Simulation summary

| Compound | Symmetry | System | Method | Remark | Result |
|---|---|---|---|---|---|
| SnSi5 | P3m1, #156 | +1% biaxial strain in the (0001) plane | GFN1-xTB (tight binding) | - | wavenumber of the lowest-lying optical phonon at the Brillouin zone centre (negative if imaginary) 52.40 1/cm |
| 1T-TaS2 | P-3m1 | -1% uniaxial strain along [1-100] | GGA-PBEsol | - | average DOS within approximately ±0.2 eV of the Fermi level 0.457 states/eV per atom; avg. Fermi velocity vF 5.689 10⁵ m/s |
| Ta4AlTe4Se4 | F-43m | - | GGA-PBEsol | doubtful | average DOS within approximately ±0.4 eV of the Fermi level 0.410 states/eV per atom |
| Co2Fe | C2/m, #12 | +1.5% biaxial strain in the (001) plane | SevenNet-0 (machine-learned potential) | - | cell volume per atom 11 Å^3/atom |